Calculated properties

formula & symmetry & case & method & calculated band gap [eV] & experiment \\
\hline
PdTe2 (palladium ditelluride) & - & (10-10)-oriented film, thickness of about 10 Å, with substitution of the outermost Te by Se & PBEsol & 0.00 & - \\
ordered InP0.75As0.25 & Cm & (0 1 0) surface, film thickness 4.2 Å & HSE06@PBE & 2.62 & - \\
orthorhombic-I HfO2 & Pbca & - & HSE06 & 5.64 & HfO2 (monoclinic, P21/c): band gap 5.8 eV \\
molybdenum tin sulfide MoSn2S6 & R-3 & nanosheet, number of layers: 2 & rev-vdW-DF2 & 0.00 & - \\